According to WC, a monoclinic Mg2Pd2Ga3(001) slab (C2/m) (6.2 Å thick) has an E_vac − E_F of 4.08 eV.
At the mTASK level, a cubic BaSrIn(110) slab (F-43m) (14.4 Å thick) (remark: doubtful: the run may have ended in a false, metastable or unconverged electronic or spin state) shows an E_vac − E_F of 2.09 eV.